Task: estimate the TPSS result for TlY2CsSe4 (space group P-6m2, no. 187).
Answer: CBM effective mass 0.67 m_e

Task: estimate the HSE06 result for ordered Mg0.4Zn0.6S0.2Te0.8 (space group R3m, no. 160).
Answer: CBM effective mass 0.22 m_e

Q: What does r2SCAN give for ordered Cd0.75Zn0.25S0.125Se0.875 (space group P3m1, no. 156)?
A: The CBM effective mass is 0.11 m_e.

Q: What does MS0 give for Li2SiSSe2 (space group Imm2)?
A: The CBM effective mass is 0.45 m_e.

Task: estimate the r2SCAN result for ZnNa2GeSeS3 (space group Cm, no. 8).
Answer: CBM effective mass 0.28 m_e

Task: estimate the PBEsol result for NbAg2AsO6 (space group P-1, no. 2).
Answer: CBM effective mass 0.72 m_e

Q: What does PBEsol give for Cu3K2RbAs2 (space group R-3m, no. 166)?
A: The CBM effective mass is 0.34 m_e.

Task: estimate the PBEsol result for Ga2In3ScN6 (space group P3m1, no. 156).
Answer: CBM effective mass 0.12 m_e

Q: What does r²SCAN+D4 give for Cu2ThSr2S5 (space group C2/m, no. 12)?
A: The CBM effective mass is 0.58 m_e.

Q: What does HISS+SOC give for ordered AgCdInTe0.5Se2.5 (space group P1, no. 1)?
A: The CBM effective mass is 0.12 m_e.

Task: estimate the PBEsol result for PbCa2SrTeSe3 (space group Pm, no. 6) (remark: doubtful).
Answer: CBM effective mass 0.40 m_e

Q: What does HLE16 give for ZrCu2Sr2Se5 (space group C2/m, no. 12)?
A: The CBM effective mass is 0.71 m_e.